Calculated properties

According to PBEsol, the (100) surface plane of calcium strontium oxide (CaSrO4) (space group #97) (thickness t = 7.3 Å) has a surface energy per unit area of 1.01 J m⁻². According to MACE-MPA-0 (machine-learned potential), a neutral tantalum monovacancy (V_Ta) in lithium tantalum niobium oxide (Li2TaNbO6) (space group #146) (40-atom supercell, referenced to the pure elements) has a defect formation enthalpy ΔHf of 17.28 eV. According to PET-OMAD-S (machine-learned potential), a neutral Al vacancy (site 1 of 3) in TaNbAl6 (space group Cmmm) (under -0.75% of biaxial strain in the (010) plane ({001} on the underlying tetragonal axes), 32-atom cell, from the pure elements) has a defect formation enthalpy ΔHf of 1.89 eV. At the PBE level, a (101)-oriented intermetallic Hf2Ga surface (space group #140) (thickness t = 4.2 Å) shows a mean nearest-neighbour distance of 2.800 Å, a slab thickness d between the centres of the outermost atoms of 2.649 Å and a minimum nearest-neighbour distance of 2.781 Å. According to HSE06@PBE, a (100)-oriented BSbO4 surface (space group #82) (thickness t = 7.2 Å) has a computed band gap of 4.68 eV. According to HSE06@PBE, a (110)-oriented zinc-blende AlP surface (thickness t = 11.6 Å) has an E_vac − E_VBM of 6.21 eV. At the LDA level, the (100) surface of LaNiBN (space group P4/nmm) (3.7 Å film) shows an electronic density of states near the Fermi level (within about 0.2 eV) of 0.548 states/eV per atom. At the PBEsol level, the (100) surface plane of yttrium titanium germanide (YTiGe) (space group #129) (thickness t = 6.0 Å) shows an electronic density of states near the Fermi level (within about 0.2 eV) of 1.468 states/eV per atom. At the PBEsol level, niobium boride (NbB2) (space group #65) shows an electronic density of states near the Fermi level (within about 0.4 eV) of 0.324 states/eV per atom, an isotropically averaged Drude plasma energy of 8.512 eV and an orientationally averaged ρλ figure of merit of 6.034 10⁻¹⁶ Ω m². According to PBEsol, a neutral calcium monovacancy (V_Ca) in calcium aluminum silicide (CaAl2Si2) (space group #164) (+1% biaxial strain in the (0001) plane, 30-atom supercell) has an electronic density of states near the Fermi level (within about 0.4 eV) of 0.253 states/eV per atom. At the PBE level, Hf3Ti3O (space group Cm) shows a unit-cell parameter a of 5.396 Å, a unit-cell parameter b of 9.230 Å, a c lattice constant of 4.927 Å and a cell angle beta (conventional cell) of 90.27 deg. According to r2SCAN+SOC, a (11-20)-oriented Ta2AsP surface (space group #187) (thickness t = 5.0 Å) has an electronic density of states near the Fermi level (within about 0.2 eV) of 0.491 states/eV per atom. According to PBEsol, zinc-blende CuCl (space group #216) has a heat of formation of -0.42 eV atom⁻¹. In the lab, CuCl (F-43m) shows a formation enthalpy of -137.2 kJ/mol, or -0.711 eV/atom. At the Stillinger-Weber (force field) level, a (11-20)-oriented Zn3SSe2 surface (space group #156) (thickness t = 8.0 Å) shows a surface energy per unit area of 1.00 J m⁻². According to r2SCAN, a substitutional antimony impurity at the tin site (Sb_Sn) (site 2 of 2) in intermetallic Ag3Au3Sn2 (space group #187) (1 of 6 replaced) (remark: doubtful) has an electronic density of states near the Fermi level (within about 0.4 eV) of 0.259 states/eV per atom. According to PBEsol, a neutral manganese-on-nickel antisite defect (Mn_Ni) (site 1 of 2) in manganese nickel fluoride (MnNi3F8) (space group #10) (supercell of 24 atoms) has an avg. 1NN radial relaxation around the defect (+ outward, − inward) of 0.057 Å and a largest displacement of a host atom of 0.084 Å. According to PBE, zirconium tungsten nitride (ZrWN2) (space group #187) has an electronic density of states near the Fermi level (within about 0.2 eV) of 0.395 states/eV per atom and an average electron speed at the Fermi level of 6.113 10⁵ m/s. At the PBE level, Ag3Cu3Sn2 (space group Pmm2) shows an electronic density of states near the Fermi level (within about 0.4 eV) of 0.267 states/eV per atom. According to PBEsol, the (11-20) surface plane of lead tin selenide (PbSn2Se3) (space group #164) (thickness t = 8.5 Å) has an E_vac − E_CBM of 3.82 eV. At the LAK level, Al6As4BiSb (space group #21) (remark: doubtful: it includes the strain energy of another functional's geometry) shows an energy of mixing ΔE_mix (reference states: Al3As2Bi and Al3As2Sb, both in space group I-4m2) of 0.804 meV atom⁻¹. At the LAK level, palladium cobalt silicide (PdCoSi4) (space group #123) shows an electronic density of states near the Fermi level (within about 0.4 eV) of 0.199 states/eV per atom. At the r2SCAN level, LaNiSi (space group I41md) shows a heat of formation of -0.74 eV atom⁻¹. At the HSE06+D3(BJ) level, delafossite AgInO2 (space group #166) shows a computed largest Eg near the Fermi energy of 1.665 eV and a computed electronic gap between occupied and empty levels of 1.665 eV. In the lab, AgInO2 (R-3m) shows a band gap of 2.0 eV. At the optB86b-vdW level, a two-dimensional (2D) nanosheet of GeSb2Te4 (space group #160) (layer number N = 1) (remark: doubtful) shows an E_vac − E_VBM of 5.37 eV. At the LDA level, a neutral silicon monovacancy (V_Si) (4-fold site) in Ge3Si3N8 (space group #166) (supercell of 28 atoms) shows a computed electronic gap between occupied and empty levels of 0.000 eV. According to PBE, a (0001)-oriented hexagonal TaSi2 surface (thickness t = 4.4 Å) has a mean nearest-neighbour distance of 2.580 Å, a slab thickness d between the centres of the outermost atoms of 2.409 Å and a minimum nearest-neighbour distance of 2.580 Å. According to MACE-MPA-0 (machine-learned potential), CaZn2AsSb (space group #156) (remark: without LO-TO splitting) has a highest Γ-point phonon frequency of 175 1/cm. According to r2SCAN, GaAl2P2As (space group #44) (remark: doubtful) has an electron effective mass of 0.34 m_0. At the PBE level, the (010) surface plane of tin antimonide (Sn5Sb) (space group #8) (thickness t = 12.1 Å) shows a surface energy per unit area of 0.29 J m⁻². According to PBE, titanium molybdenum cobalt silicide (TiMo2Co2Si3) (space group #63) has a mean bond length at the Mo site for 15-fold coordination of 2.862 Å. At the SCAN level, a sheet of 3R-WS2 (space group R3m) (2 layers) shows an electron effective mass of 0.29 m_0. According to PBE, a two-dimensional (2D) nanosheet of MoSeS has an E_vac − E_CBM of 3.79 eV.